formula; system; functional; remark; ¹⁷O hyperfine coupling (Axx + Ayy + Azz)/3 [MHz]; ¹⁷O dipolar hyperfine coupling T (A∥ = a_iso + 2T) [MHz]
monoclinic hafnium oxide; La(Hf)-Nb(Hf) complex, charge -1, spin 1/2, about C1 symmetry, nucleus: O with 1 Nb at 2.04 Å and 2 Hf at 2.07 to 2.12 Å, 2.04 Å from the atom with the most spin; r2SCAN on HSE06 geometries; in a test radical the isotropic part was over 25% off the all-electron value; -0.63; -3.68